Crystal  Symmetry  Case  Functional  Extinction ratio of the wire grid at 219 nm [dB]  Optical transmission through the wire-grid polarizer (WGP) at 219 nm [%]
monoclinic In2V2O7  C2/m  gap: HSE06, wavelength: 219, period: 113, width: 34, height: 170  Meep, on r2SCAN with the gap of HSE06  21.6  28